Calculations on an O atom (bonded to 2 Ga and 1 Zn; 2.57 Å from the defect) at an O vacancy holding one H (charge -1; as H on metal; the missing O was bonded to 1 Ga and 2 Zn; nearest metals Ga at 1.8 Å, Zn at 2.1 Å, Zn at 2.6 Å, In at 2.9 Å and Ga at 3.1 Å) in a-InGaZnO4 at a low density of 5.53 g/cm³ with HSE06 on r2SCAN geometries (remark: such values missed their lab check; a learned potential made the glass; the structure isn't a minimum in HSE06; it may ionize in a larger cell; metals trap two of the electrons, and in HSE06 such forms are almost never as stable as charge +1; includes a lasting rearrangement of the glass) yield a quadrupole coupling C_Q of ¹⁷O of 4.47 MHz.
With rev-vdW-DF2, we obtain for Ni(CH3C(O)CC(CH3)O)(acac) adsorbed on Al/Ni-terminated NiAl(110) (acac: acetylacetonate) a longest C-O bond length within the adsorbate of 1.32 Å and a Ni-C bond length within the adsorbate of 2.05 Å.